pristine Ru(0001), reaction [I]* + Ru(EtCp)2 → EtCp* + [I]Ru(EtCp) (Ru(EtCp)2 = bis(ethylcyclopentadienyl)ruthenium) at a full inhibitor layer of iodoethane (bound by EtI → C2H4* + I* + ½ H2; 2.5 per nm²), 1.57 nm² cell by rev-vdW-DF2//r2SCAN+rVV10 (remark: not checked against measurements) → ΔE, separated reactants → separated products 3.19 eV
the reaction SiF3I* → SiF3* + I* on Si-terminated PtSi(011) (axes b < a < c) by rev-vdW-DF2 (remark: not checked against measurements) → reaction energy E_rxn, non-interacting separate adsorbates -1.50 eV
elementary step CH3CCHC* + * → CH2CCHC* + H* on Co(0001) by optB88-vdW//rev-vdW-DF2 (remark: not checked against measurements) → reaction energy E_rxn, non-interacting separate adsorbates 0.03 eV
CH3OH* + Cl* → CH3O* + HCl* on Ni(111) by RPBE//rev-vdW-DF2 (remark: not checked against measurements) → reaction energy E_rxn, non-interacting separate adsorbates 1.11 eV